Task: estimate the hybrid DFT (HSE06) result for a substitutional S dopant neighboring the C interstitial in diamond cubic Si (Fd-3m) (charge +1, spin 1/2, about Cs symmetry, nucleus: Si with 1 C at 1.89 Å and 3 Si at 2.35 to 2.43 Å, 1.89 Å from the atom with the most spin) (remark: the isotropic part lacks core polarization).
Answer: Si-29 contact hyperfine constant 31.6 MHz and anisotropic ²⁹Si hyperfine constant b (A∥ = a + 2b) 0.94 MHz

Task: estimate the hybrid DFT (HSE06) result for a N dopant on an O site neighboring the H interstitial in α-quartz SiO2 (charge +1, spin 1/2, about C1 symmetry, nucleus: Si with 3 O at 1.58 to 1.59 Å and 1 N at 1.80 Å, 1.8 Å from the atom with the most spin, mean of 2 alike) (remark: the isotropic part lacks core polarization).
Answer: Si-29 contact hyperfine constant 30.2 MHz and anisotropic ²⁹Si hyperfine constant b (A∥ = a + 2b) 0.35 MHz